r2SCAN+U run on orthorhombic KMnF3 in Imma finished: d_NN(Mn–F) = 2.11 Å, d_NN(K–F) = 2.70 Å
DFT (r2SCAN) run on triclinic Ac2AgPuO8 in P-1 finished: d_NN(Pu–O) = 1.86 Å, d_NN(Ag–O) = 1.97 Å, d_NN(Ac–O) = 2.41 Å